Calculated properties

GGA-PBE predicts that a neutral nitrogen interstitial in rocksalt HfN (32-atom cell) has a density of states within about 0.4 eV of the Fermi level of 0.277 states/eV per atom.